Simulation summary

Calculations on orthorhombic ScRuNiZn [Pmmm, orthorhombic] with LDA yield a volume per atom of 13.3 Å³/atom.
With PBEsol+DMFT, we obtain for cubic Mn$_3$ZnO$_4$ [P$\bar{4}$3m, cubic] (remark: not the ground state) a largest screened d-shell local moment in the paramagnetic phase of 4.818 μ_B and a largest instantaneous d-shell magnetic moment of 4.837 μ_B.
Calculations on Y4SiGe3 [Cm] with rev-vdW-DF2 (remark: doubtful: it includes the strain energy of another functional's geometry) yield a formation energy from the elements of -0.93 eV per atom.
With SCAN+rVV10, we obtain for Ba4ZrSnO8 [Cmmm] (remark: doubtful) a harmonic average of the effective mass of holes over crystal directions of 1.993 mₑ.
With GGA-PBEsol, we obtain for tetragonal Rb$_4$GaBr$_5$ [I4, tetragonal] a CBM effective mass of 0.70 mₑ.
Calculations on rhombohedral SnP [R$\bar{3}$m, rhombohedral] with HSE06+D3(BJ) (remark: doubtful) yield a calculated E$_g$^dir of 0.627 eV.
With GGA-PBEsol, we obtain for tetragonal B$_2$CSe [I$\bar{4}$2d, tetragonal] an elastic modulus C$_{13}$ of 108.6 GPa, an elastic modulus C$_{33}$ of 407.8 GPa, an elastic modulus C$_{44}$ of 213.8 GPa, a ν$_H$ of 0.147, a polycrystalline longitudinal sound velocity of 9.609 km s⁻¹ and a transverse sound velocity v$_t$ of the polycrystalline aggregate of 6.180 km s⁻¹.
With r²SCAN, we obtain for monoclinic ZrTaTiSi$_6$ [P2, monoclinic] a calculated density of 6.020 g/cc, a mean nearest-neighbour distance of 2.585 Å, a cell parameter a of 4.810 Å, a lattice constant b of 6.673 Å, a unit-cell parameter c of 4.825 Å and a conventional unit cell angle β of 119.5 °.
Calculations on trigonal Ga$_6$N$_2$P$_3$As [P3m1, trigonal] (+2% biaxial strain in the (0001) plane) with HSE06 yield a N(E) within ~0.4 eV of E$_F$ of 0.033 states/eV per atom, a total energy per atom referenced to zero strain of 8.900 meV per atom and a mean in-plane stress (negative in compression) of 3.936 GPa.
Calculations on trigonal ordered Mg$_{0.25}$Hg$_{0.25}$Zn$_{0.5}$Te [P3m1, trigonal] with ωB97X yield a calculated VBM–CBM gap of 5.39 eV.
With HSE06, we obtain for monoclinic Ta$_2$Nb$_2$W$_4$B$_3$C [Cm, monoclinic] a N(E) within ~0.4 eV of E$_F$ of 0.296 states/eV per atom and a mixing enthalpy with respect to Pm TaNbW$_2$C$_2$ and Pm TaNbW$_2$B$_2$ of -1.701 meV per atom.
Calculations on trigonal ordered Mg$_{0.5}$Zn$_{0.5}$O [P$\bar{3}$m1, trigonal] (+0.5% uniaxial strain along [0001]) with HSE06+BSE yield a refractive index at 589 nm including excitonic effects of 1.959.
Calculations on cubic Ba$_2$HfPtO$_6$ [Fm$\bar{3}$m, cubic] with MACE-MPA-0 (machine-learned potential) yield a Debye temperature from elastic constants of 426.0 K.
Calculations on cubic LiYAuGa [F$\bar{4}$3m, cubic] with M11-L yield a N(E) within ~0.2 eV of E$_F$ of 0.515 states/eV per atom.
With optB88-vdW, we obtain for cubic Ba$_2$ZrNbO$_6$ [Fm$\bar{3}$m, cubic] (at 4 GPa) a volume per atom of 14.1 Å³/atom.
With SevenNet-0 (machine-learned potential), we obtain for cubic PdCuGa$_2$ [Fm$\bar{3}$m, cubic] a formation energy from the elements of -0.31 eV per atom.
Calculations on tetragonal Pd$_2$CuIn [P4/mmm, tetragonal] with vdW-DF3-opt2 yield a resistivity–mean free path product in the basal plane of 22.47 10⁻¹⁶ Ω m² and a (ρλ)_c of 12.95 10⁻¹⁶ Ω m².
Calculations on rhombohedral Ni$_5$Sn [R32, rhombohedral] with MACE-MPA-0 (machine-learned potential) yield a volume per atom of 12.3 Å³/atom.
Calculations on orthorhombic BaCu$_2$In [Pmma, orthorhombic] with HSE12s yield a volume per atom of 24.8 Å³/atom.
With revTPSS, we obtain for monoclinic ZrMoSe$_2$Te$_2$ [P2/m, monoclinic] a total magnetic moment per atom of 0.11 μB per atom.
With LDA, we obtain for CuS [Pmmn] a lowest optical-branch frequency at the BZ center (negative for an imaginary mode) of 144.7 cm⁻¹.
Calculations on monoclinic Na$_5$H$_3$F$_2$ [C2/m, monoclinic] with GGA-PBEsol yield a harmonic average of the effective mass of holes over crystal directions of 1.584 mₑ, a polycrystalline shear modulus in the Voigt-Reuss-Hill approximation of 23.90 GPa, a Hill-averaged Young's modulus of 57.34 GPa, a ν$_H$ of 0.200 and a polycrystalline longitudinal sound velocity of 5.680 km s⁻¹.
Calculations on tetragonal Nb$_4$Co$_4$Ga$_2$BiSb [I$\bar{4}$, tetragonal] with r²SCAN yield a volume per atom of 16.6 Å³/atom.
Calculations on tetragonal Sr$_2$HgO$_3$ [I4/mmm, tetragonal] with r²SCANh yield a calculated VBM–CBM gap of 1.28 eV.